DFT-r2SCAN predicts that Tl2Nb3Se6 in R32 has a density of 7.12 g cm⁻³, an energy relative to competing phases of -20 meV atom⁻¹, a cohesive energy of the solid of 4.45 eV per atom and a Fermi-level density of states of 0.33 per eV per atom.